First-principles data

Crystal	Symmetry	Case	Method	Remark	Result
Y2Mo3Si4	P21/c, No. 14	at the r2SCAN equilibrium geometry, lattice constants ordered c < a < b	DFT-PBEsol	-	resistivity-mean free path product ρλ in the constant-λ approximation (from the orientationally averaged conductivity) 47.7 ×10⁻¹⁶ Ω m²
zinc-blende SiGe	F-43m	interstitial H next to interstitial O, an ordered alloy, charge 0, spin 1/2, about Cs symmetry, nucleus: O with 1 Si at 1.63 Å and 1 Ge at 1.85 Å, part of the defect, 2.6 Å from the atom with the most spin	hybrid DFT (HSE06)	this charge is never the stable one; the sign means little, as η is near 1	¹⁷O C_Q -4.99 MHz; EFG asymmetry parameter η 0.99
amorphous indium gallium zinc oxide with an atomic ratio of In:Ga:Zn = 2:1:1	-	O atom (bonded to 1 In, 1 Ga and 2 Zn at 1.81 to 2.55 Å), defect-free quenched configuration #5	HSE06 on r2SCAN geometries	such values missed their lab check; a learned potential made the glass	¹⁷O NMR quadrupolar coupling parameter C_Q -4.72 MHz
amorphous Al2O3 with 7.2 F per nm²	-	reaction Al* + 3 F* + PMe3(g) → Al vacancy + AlF3(PMe3)(g) at a top Al atom (originally bonded to 2 O and 2 F), 1.11 nm² cell	rev-vdW-DF2//r2SCAN+rVV10	not checked against measurements; one patch of a glass that a learned potential made; the surface is metastable, as it has a lower form	total reaction energy per atom removed 1.26 eV